DFT results

r2SCAN+rVV10 gives the band of the O-H stretch of weakly hydrogen-bonded OH bonded to Si (one mode per cell) at the reacting site before the step O-HfCl3* + NH3 → O-HfCl2(NH2)* + HCl (earlier: HfCl4 binds at O-H and loses Cl as HCl) on OH-terminated α-cristobalite SiO<sub>2</sub>(101) with 4.9 single Si-OH groups per nm² (1.6 nm² supercell) an average bond length for the stretching mode of 0.963 angstrom, a k<sub>∥</sub> (Cartesian, interatomic, along the bond) of 49.5 eV/Å² and a H-bond length d(H···O) of 2.48 angstrom.